Computed values

* 4H-SiC:Al ([Al] = 10^20.35 cm⁻³, growth temperature 1600 °C, anion share 1): our DFT code (r²SCAN) log10 of the holes per cm³ 20.35, log10 of the compensating charge per cm³ 16.23, supersaturation 0.263 eV
* WS2 containing 10^18 As atoms/cm³, grown at 600 °C and anion richness 0.1 (0 = anion-poor, 1 = anion-rich): VASP (PBEsol) log10 of the holes per cm³ 17.55, supersaturation -0.256 eV
* ZnTe containing 10^15 Li atoms/cm³, grown at 930 °C and anion richness 1 (0 = anion-poor, 1 = anion-rich): our DFT code (r²SCAN) log10 of the holes per cm³ 19.34, log10 of the compensating charge per cm³ 14.18, supersaturation -1.60 eV
* gallium-doped germanium grown at 700 °C with a dopant concentration of 10^20 cm⁻³: VASP (PBEsol with hybrid band edges) log10 of the holes per cm³ 20.00, log10 of the compensating charge per cm³ 12.42, log10 of the solubility per cm³ 20.49